Calculated properties

PBEsol predicts that LuScZnIn [I4/mmm] (+3% equibiaxial strain in (110)) has a lowest optical phonon frequency at Γ (imaginary shown as negative) of 60.20 cm-1.
r2SCAN predicts that W2NiAl3 [R-3m] (under uniaxial strain of -4.5% in the [0001] direction, other dimensions fixed) (remark: without LO-TO splitting) has a highest phonon wavenumber at q = 0 (without LO–TO splitting) of 619 cm-1.
WC gives Cu2GeTe3 [Imm2] a V/N of 26.7 Å³ per atom.
HSE06+D3(BJ) predicts that Th3Se3H3IBr2 [Cm] (remark: without LO-TO splitting) has a highest phonon wavenumber at q = 0 (without LO–TO splitting) of 1180 cm-1.